compound & case & functional & remark & result \\
\hline
adsorbate-free Si(001)-(2x1) & band of the antisymmetric Si-Cl stretch of Cl bonded to Si (one mode per cell) at the reacting site after the step SiH2Cl2(g) → SiHCl2* + H* (at the two atoms of one dimer (bare Si and bare C)), 2.4 nm² supercell & rev-vdW-DF2 & the product may have lower forms & vibrational frequency in the harmonic approximation 533 cm^-1 \\
amorphous SiO$_2$ with a surface OH density of 4.1 nm⁻² & band of the O-H stretch of hydrogen-bonded OH bonded to Si (one mode per cell) at the reacting site after the step O-H* + O-SiH3* → (O)2SiH2* + H2 (earlier: SiH3(NiPr2) binds at O-H and loses NiPr2 as HNiPr2), 1.5 nm² supercell & r2SCAN+rVV10 & such values missed their lab check in r2SCAN+rVV10; one small patch, and a learned potential made the glass; the product may have lower forms & vibrational frequency in the harmonic approximation 3716 cm^-1; harmonic wavenumber after deuteration (H → D) 2706 cm^-1 \\